Formula  System  Theory  Remark  Result
amorphous InGaZnO4 of low density (5.53 g/cm³)  O atom (neighbours Ga at 1.89 Å (which has 5 O), Zn at 2.02 Å (4 O), In at 2.04 Å (5 O)), defect-free, quenched sample 7, 1 eV broadening, energy scale calibrated to ZnO's measured peak  r2SCAN with half a core hole  not checked against measurements; a learned potential made the glass  O K-edge XAS peak cross-section (1st of 3 peaks) 1.08 Mb; absolute height of the 2nd of 3 peaks in the oxygen K-edge absorption spectrum 0.79 Mb; O K-edge XANES intensity at the top of peak 3 of 3 (as a cross section) 0.82 Mb
amorphous gallium-zinc oxide (2:1 Ga:Zn)  O atom (neighbours Ga at 1.83 Å (which has 4 O), Zn at 1.89 Å (3 O), Zn at 2.06 Å (4 O); 3.32 Å from the defect) at an O vacancy (charge 0; the missing O was bonded to 2 Ga and 1 Zn; nearest metals Ga at 1.2 Å, Ga at 1.5 Å, Zn at 2.7 Å, Ga at 3.5 Å and Zn at 3.6 Å), broadening width 1 eV, energies corrected to reproduce the experimental peak in ZnO  r2SCAN with half a core hole  not checked against measurements; a learned potential made the glass; includes a lasting rearrangement of the glass  O K-edge XAS peak cross-section (1st of 4 peaks) 0.88 Mb; absolute height of the 2nd of 4 peaks in the oxygen K-edge absorption spectrum 0.93 Mb; O K-edge XANES intensity at the top of peak 3 of 4 (as a cross section) 1.15 Mb; O K-edge XAS peak cross-section (peak 4 of 4) 0.51 Mb